- monoclinic hafnium dioxide, (V_O + Ca_Hf) complex, charge -1, spin 1/2, on the O site with 3 Hf at a mean 2.08 Å, about C1 symmetry, nucleus: Hf with 6 O at 2.04 to 2.23 Å, 3.44 Å from the atom with the most spin: r2SCAN on HSE06 geometries net spin on the atom (in its Voronoi cell) 0.228 electrons